Simulation summary

Task: estimate the DFT (r2SCAN) result for Au7Zn3 [C2/m].
Answer: Bader partial charge averaged over Au sites -0.29 e and Bader partial charge averaged over Zn sites 0.68 e

Task: estimate the DFT (r2SCAN) result for Ba3Ir2NbO9 [P63/mmc].
Answer: Bader partial charge averaged over Ba sites 1.61 e, Bader partial charge averaged over Ir sites 1.57 e, Bader partial charge averaged over Nb sites 2.77 e and Bader partial charge averaged over O sites -1.20 e